When B13C3N12 (P-3m1) is calculated with r2SCAN meta-GGA, the density is 2.16 g/cm³, the energy above competing phases is 38 meV/atom and the cohesive energy is 6.89 eV/atom.
We ran r2SCAN meta-GGA on trigonal ScGa₅(BO₃)₆ (No. 147) and found that its density is 4.69 g/cm³, its energy above competing phases is 2 meV/atom and its cohesive energy is 6.05 eV/atom.